According to r²SCAN+rVV10 with HSE06 band edges, an interstitial cobalt atom (Co_i) in AlGaSb2 in P-4m2 (chemically ordered alloy, growth conditions giving the lowest formation energy, Δμ(Co) = -0.6 eV with respect to elemental Co) (remark: a lower state may be missing; the defect may not keep this charge in a larger cell; not checked against measurements) has a formation energy with Fermi level at valence band top (charge +2) of 2.40 eV.

At the r²SCAN+rVV10 with HSE06 band edges + a hydrogenic model with r²SCAN's band mass level, hafnium substituting for lead (HfPb) in rocksalt PbSe in Fm-3m (under the most favourable growth conditions for the dopant, Δμ_Hf = -1.96 eV and Δμ_Pb = 0 eV relative to the elemental phases) (remark: not checked against measurements) shows a formation energy with Fermi level at valence band top (charge +1) of -0.19 eV and a formation energy with Fermi level at valence band top (charge 0) of 0.53 eV.